First-principles data

Task: estimate the WC result for MoPt2-type VPt2 (space group Immm) (+2% biaxial strain in the (001) plane).
Answer: density of states within about 0.2 eV of the Fermi energy 0.761 states/eV per atom, average vF 4.264 10⁵ m/s, E(ε) − E(0) 18.26 meV per atom and average in-plane stress (tensile positive) 9.144 GPa

Task: estimate the GGA-PBEsol result for FeRh2In (space group P4/mmm) (at 6 GPa).
Answer: density of states within about 0.2 eV of the Fermi energy 0.839 states/eV per atom, average vF 2.287 10⁵ m/s, spin polarization around the Fermi energy -72.18 % and largest local spin magnetic moment μ_spin 3.202 Bohr magnetons

Q: What does HSE give for La3CoSb (space group Pm-3m)?
A: The density of states within about 0.2 eV of the Fermi energy is 0.631 states/eV per atom.

Q: What does r²SCAN give for hexagonal PdTe ((10-10) in-plane biaxial strain of -2.4%)?
A: The density of states within about 0.2 eV of the Fermi energy is 0.484 states/eV per atom, the average vF is 5.864 10⁵ m/s, the Drude plasma energy ħω_p averaged over directions is 5.614 eV, the bulk resistivity × MFP, directional mean is 12.42 10⁻¹⁶ Ω m², the E(ε) − E(0) is 8.117 meV per atom and the average in-plane stress (tensile positive) is -2.638 GPa.

Task: estimate the HSE result for PtIr3 (space group Cmmm, no. 65).
Answer: density of states within about 0.2 eV of the Fermi energy 0.881 states/eV per atom and average vF 5.860 10⁵ m/s

Q: What does SCAN give for SnSi4C (space group Imm2, no. 44)?
A: The density of states within about 0.2 eV of the Fermi energy is 0.118 states/eV per atom.

Q: What does r2SCAN+D3(BJ) give for 4H-Ag (uniaxially strained by -2.4% along [11-20])?
A: The density of states within about 0.2 eV of the Fermi energy is 0.261 states/eV per atom, the average vF is 14.36 10⁵ m/s and the axial stress under uniaxial loading (tensile positive) is -2.726 GPa.

Task: estimate the r2SCAN+SOC result for HfPd2 (space group P6/mmm, no. 191).
Answer: density of states within about 0.2 eV of the Fermi energy 0.749 states/eV per atom and average vF 5.425 10⁵ m/s